DFT results

Formula	Space group	Theory	Result
VAl4O7	Cmcm	r2SCAN+U	closest Al–O contact distance 1.74 angstrom; closest V–O contact distance 2.09 angstrom
BiGeF7	P21	r2SCAN	closest Ge–F contact distance 1.78 angstrom; closest Bi–F contact distance 2.23 angstrom
lanthanum ditelluride (LaTe2)	Pma2	r2SCAN+rVV10	nearest-neighbour Te–Te distance 3.05 angstrom; closest La–Te contact distance 3.27 angstrom
kaolinite Al2Si2O9H4	-	r2SCAN+rVV10	closest H–O contact distance 0.96 angstrom; closest Si–O contact distance 1.60 angstrom; closest Al–O contact distance 1.85 angstrom
BeZnSe2	P-4m2	r2SCAN	closest Be–Se contact distance 2.27 angstrom; closest Zn–Se contact distance 2.43 angstrom
Ta4CN	C2/m	r2SCAN	closest Ta–C contact distance 2.17 angstrom; closest Ta–N contact distance 2.17 angstrom
GaZnAgS3	Cm	r2SCAN	closest Ga–S contact distance 2.23 angstrom; closest Zn–S contact distance 2.29 angstrom; closest Ag–S contact distance 2.54 angstrom
K2ZnTe2	Ibam	r2SCAN+rVV10	closest Zn–Te contact distance 2.69 angstrom; closest K–Zn contact distance 3.47 angstrom
double perovskite UMgBa2O6	-	r2SCAN	closest U–O contact distance 2.08 angstrom; closest Mg–O contact distance 2.11 angstrom; closest Ba–O contact distance 2.97 angstrom
uranyl selenite (UO2(SeO3))	P21/m	r2SCAN+rVV10	closest Se–O contact distance 1.72 angstrom; closest U–O contact distance 1.77 angstrom
strontium thioaluminate (SrAl2S4)	Cccm	r2SCAN	closest Al–S contact distance 2.24 angstrom; closest Sr–S contact distance 3.13 angstrom
gold(III) phosphate (AuPO4)	C2/c	r2SCAN	closest P–O contact distance 1.54 angstrom; closest Au–O contact distance 1.98 angstrom
RuHfSr2O6	I4/m	r2SCAN	closest Ru–O contact distance 1.98 angstrom; closest Hf–O contact distance 2.06 angstrom; closest Sr–O contact distance 2.63 angstrom
beta-Y2NCl3	C2/m	r2SCAN	closest Y–N contact distance 2.23 angstrom; closest Y–Cl contact distance 2.74 angstrom
ThP2S6	P42/m	r2SCAN+rVV10	closest P–S contact distance 2.01 angstrom; closest Th–S contact distance 2.82 angstrom
barium calcium tungstate (Ba2CaWO6)	C2/m	r2SCAN	closest W–O contact distance 1.93 angstrom; closest Ca–O contact distance 2.29 angstrom; closest Ba–O contact distance 2.77 angstrom
usovite (Al2MgCaBa2F14)	-	r2SCAN	closest Al–F contact distance 1.77 angstrom; closest Mg–F contact distance 1.95 angstrom; closest Ca–F contact distance 2.22 angstrom; closest Ba–F contact distance 2.65 angstrom
GaBiGeO5	C2/c	r2SCAN	closest Ge–O contact distance 1.74 angstrom; closest Ga–O contact distance 1.88 angstrom; closest Bi–O contact distance 2.16 angstrom
In2Co3O8	C2/m	r2SCAN+U	closest Co–O contact distance 1.85 angstrom; closest In–O contact distance 2.11 angstrom
Bi3Al5S12	Ia-3d	r2SCAN	closest Al–S contact distance 2.25 angstrom; closest Bi–S contact distance 2.91 angstrom
Ca2CuO2Br2	I4/mmm	r2SCAN+rVV10	closest Cu–O contact distance 1.92 angstrom; closest Ca–O contact distance 2.47 angstrom; closest Cu–Br contact distance 2.95 angstrom
LiYS2	R-3m	r2SCAN	closest Y–S contact distance 2.73 angstrom; closest Li–S contact distance 2.74 angstrom
Ti(PO4)F	C2/c	r2SCAN	closest P–O contact distance 1.53 angstrom; closest Ti–O contact distance 1.90 angstrom; closest Ti–F contact distance 1.95 angstrom
Pd3Cs2S4	Fmmm	r2SCAN+rVV10	closest Pd–S contact distance 2.35 angstrom; closest Cs–S contact distance 3.61 angstrom